Computed values

When the (110) facet of Fe$_{2}$Co$_{3}$Pt$_{5}$ (#123) (film 7.6 angstroms in thickness) is calculated with hybrid DFT (HSE06) (remark: doubtful: the cells may be in different spin or electronic states, so their differences needn't come from the stated change), the net magnetic moment μ is 1.5 μ_B/atom.